Simulation summary

Cu2PdHf2 (space group P4/mbm), (100) surface plane, 3.4 Å film
functional: vdW-DF-C09
remark: doubtful: it includes the strain energy of another functional's geometry
surface energy σ: 2.34 J/m2